Simulation summary

compound	space group	case	method	mean density of states in a window of roughly ±0.2 eV centred on E$_{F}$ [states/eV per atom]
TaNbTc2	Fm-3m	(110) surface, 9.0 Å film	LDA (VWN)	0.837
PdNb2O3S3	Cm	sheet, 2 layers	DFT-r2SCAN	0.130